We ran DFT-HSE06 on an O atom (bonded to 3 Al at 1.74 to 1.96 Å; 2.8 Å from the defect's centre; 2.2 Å into the amorphous Al2O3 from the interface) at an O vacancy with added S (charge 0; 0.1 Å into the amorphous Al2O3 from the interface) in a stack of amorphous InGaZn₄O₇ capped with amorphous Al₂O₃ (remark: one small model of the interface; includes a wider rearrangement of the stack) and found that its ground-state intrinsic atomic orbital charge q_IAO of O is -0.91 e.

We ran ωB97M-V//ωB97X-D3(BJ) on the gas-phase reaction Mn(NH₂)(CO)₃⁻ → Mn(CO)₃ + NH₂⁻ (remark: not checked against measurements; unsure, as CCSD(T) disagrees; the double hybrid and the other functionals disagree) and found that its ΔE_diss(0 K) is 4.04 eV.

We ran transition-state theory on rev-vdW-DF2//r²SCAN+rVV10 on the ligand transfer Cl* + Hacac → acac* + HCl, which hands acac to the added Co atom (originally bonded to 4 Cl) on CoCl2(10-14) with one added CoCl2 unit (1.49 nm² cell) (remark: r2SCAN+rVV10 missed its lab check on barriers; a higher saddle may lie on the way) and found that its log10 of the rate per vacant site in s⁻¹ for barrier crossing from the gas phase, 1 Torr and 250 °C is 3.8, its log10 of the rate per vacant site in s⁻¹ for barrier crossing from the gas phase, 1 Torr and 350 °C is 3.1, its log10 of the surface reaction rate constant in s⁻¹ at 150 °C, from the adsorbed state is 4.2, its log10 of the surface reaction rate constant in s⁻¹ at 250 °C, from the adsorbed state is 5.8 and its log10 of the surface reaction rate constant in s⁻¹ at 350 °C, from the adsorbed state is 6.8.

When an In atom (neighbours O at 2.07, 2.15, 2.17, 2.17 and 2.24 Å; nearest metal Zn at 2.85 Å; 4.38 Å from the defect) at an O vacancy with one H 2.0 Å away (charge 0; as H on metal; the missing O was bonded to 2 In and 2 Zn; the metals nearest to the vacant site are Zn at 1.9 Å, In at 2.0 Å, In at 2.2 Å, Zn at 3.0 Å and Zn at 3.3 Å) in amorphous indium zinc oxide with an atomic In:Zn ratio of 1:2 is calculated with DFT-r2SCAN (remark: not checked against measurements; a learned potential made the glass; it may ionize in a larger cell; this method's Ga and In couplings were 30 to 70% too small in two measured radicals; the isotropic part lacks core polarization; this form is never the stable one in HSE06), the isotropic part of the ¹¹⁵In hyperfine tensor is 35.6 MHz, the ¹¹⁵In HFCC (smallest-magnitude principal component) is 34.6 MHz, the principal ¹¹⁵In hyperfine coupling constant of intermediate magnitude is 34.9 MHz and the principal value of A(¹¹⁵In) with the largest magnitude is 37.1 MHz.

We ran DFT-r2SCAN on one helium atom introduced into the amorphous Ti₃₅Al₁₅N₅₀ structure (in one cell, at the most stable site, with nearby atoms N 2.40, N 2.44, N 2.47, Al 2.51, N 2.64, Al 2.73, N 2.73, Al 2.86, Ti 2.92, Ti 2.94, Ti 2.97, Ti 2.98, Ti 3.17, Ti 3.47, Ti 3.69 Å away) (remark: a learned potential made the glass) and found that its partial charge on helium from Bader analysis is -0.06 e, its approximate partial volume of He is 2.3 Å3, its ΔM on He incorporation is 0.08 μ_B and its largest shift in a host atom's position (one titanium atom) is 0.91 Å.

When the niobium-lutetium pair (NbHf–LuHf) in baddeleyite-type HfO₂ (minimum-energy configuration at every charge state) is calculated with HSEsol (remark: its two charges lie on unlike sites or axes; not checked against measurements), the acceptor ionization energy (0/-1) is 4.11 eV, the pressure coefficient of ε(0/-1) − E_V is 24 meV/GPa and the pressure dependence of the (0/-1) level depth below E_C, d(E_C − E_T)/dP is -13 meV/GPa.

When MoF₅ on NH-precovered Mo(110) (10.7 NH/nm²) (supercell area of 1.12 nm²) is calculated with r²SCAN+rVV10//rev-vdW-DF2 (remark: the same calculation in rev-vdW-DF2 missed its lab check on clean surfaces; the layer rearranges into a higher form than its reference, and a lower one may exist; an adsorbed state may be short-lived; it may split as it lands), the binding energy to the surface (negative if bound) is -2.94 eV and the weakening of adsorption relative to the clean surface (positive if weaker) is 1.58 eV.

When the reaction NH* + O* → OH* + N* on Si-terminated CoSi2(111) precovered with 9.9 N per nm² (supercell area of 1.12 nm²) is calculated with r²SCAN+rVV10//rev-vdW-DF2 (remark: the same calculation in rev-vdW-DF2 missed its lab check on clean surfaces' barriers; the surface itself rearranges; the layer rearranges into a higher form than its reference, and a lower one may exist; an adsorbed state may be short-lived; the program warned about an electronic state; may include a further rebuilding of the surface; a lower minimum lies just before the saddle), the energy barrier measured from the isolated adsorbed reactants is 0.56 eV.